Within LDA, a (001)-oriented rock-salt MgO/BeO superlattice (alternating layers 4 and 2 cation planes thick, mechanically free) (remark: not checked against measurements; the rock-salt cell is probably only metastable) is found to have a total energy referenced to 0.667 NaCl-type MgO plus 0.333 wurtzite-type BeO of 253.1 meV per formula unit.